First-principles data

A surface Zn atom (bonded to 4 O, and to O of the adsorbate; 2.4 Å below the adsorbate-free surface's top heavy atom) beside the adsorbed product of the step O-AlCl2* + H2O → O-AlCl(OH)* + HCl (earlier: AlCl3 monomer binds at O-H and loses Cl as HCl) on amorphous InGaZnO4 with 6.9 OH per nm² (coverage 0.86 per nm²) was studied in r2SCAN ΔSCF on r2SCAN+rVV10 geometries (remark: its lab check passed, but had no case like this; one small patch, and a learned potential made the glass; the surface is metastable, as it has a lower form; its calibration, in a metal, may not carry over; the product may have lower forms), where its Zn 2p3/2 BE (vs. E_vac of the adsorbate-free surface, one-point calibration to experiment) equals 1025.74 eV.